Task: estimate the RPBE on r²SCAN geometries result for the recoil ejection of SiF from the surface of H-passivated Si(111) (one H per top-layer Si) after substitution of F for H at 0.9 nm⁻² (SiF recoiling as a unit along the outward normal, bound to the surface by 3 Si–Si bonds, its Si initially 1.63 Å below the uppermost atom, 1.15 nm² supercell at 0 K) (remark: the same calculation in r2SCAN missed its lab check on differences between elements' cohesive energies).
Answer: unrelaxed removal energy of neutral SiF (all atoms fixed) 5.39 eV